crystal & symmetry & system & functional & remark & result \\
\hline
CuGe & Immm & - & r²SCAN & - & density of states within about 0.2 eV of the Fermi energy 0.317 states/eV per atom; average electron speed at the Fermi level 8.124 10⁵ m/s \\
Ti2MnAu9 & P4/mmm & - & r²SCAN & without LO-TO splitting & maximum zone-center phonon frequency (no LO-TO splitting) 201 cm-1 \\
ordered Cd0.75Hg0.25S0.75Te0.25 & No. 156 & pressurized to 4 GPa & TPSSh & - & calculated direct gap Eg,dir 0.185 eV \\
AlAgSe2O8 & No. 12 & pressurized to 4 GPa & r²SCAN & - & atomic volume 12.0 Å³/atom \\
Ni4FePt3 & No. 25 & - & AM05 & - & magnetic moment per atom 0.81 Bohr magnetons per atom \\
PbSrGe2O6 & No. 225 & -0.75% uniaxial deformation along [111] & HSE06 & - & calculated Eg 1.29 eV \\
InAsO4 & No. 14 & - & rSCAN & - & atomic volume 10.7 Å³/atom \\
Ni4LaMg & No. 216 & ε_biax = -1.5% in the (001) plane & LDA & - & density of states within about 0.2 eV of the Fermi energy 0.965 states/eV per atom \\
orthorhombic AlYO3 & - & ε_biax = +1% in the (100) plane & LAK & - & harmonic mean of the directional hole effective masses 1.089 m0 \\
V2MoO6 & P-31m & +3.6% biaxial strain in the (0001) plane & HSE06 & - & calculated Eg 0.00 eV \\
Cr2PbSrO8 & No. 119 & - & CAM-B3LYP+SOC & - & atomic volume 15.7 Å³/atom \\
Nb5TaC6 & No. 155 & ε_biax = -1% in the (0001) plane & r²SCAN & - & a-axis lattice constant 6.343 Å; c-axis length 13.37 Å; ρ 7.676 g/cc; mean nearest-neighbor separation 2.112 Å; d_min(C–first shell) 2.107 Å; first-shell C bond distance (max.) 2.236 Å \\
C7H11NO4 & No. 4 & - & r2SCAN+D3(BJ) & without LO-TO splitting & maximum zone-center phonon frequency (no LO-TO splitting) 3653 cm-1 \\
CuV3Hf2 & No. 166 & - & PBEsol & - & atomic volume 15.5 Å³/atom \\
Zn5Au2Y & No. 71 & ε_biax = -0.75% in the (001) plane & r²SCAN & - & atomic volume 17.5 Å³/atom \\
Ga3NbZr4 & No. 139 & - & PBEsol & - & density of states within about 0.2 eV of the Fermi energy 0.377 states/eV per atom \\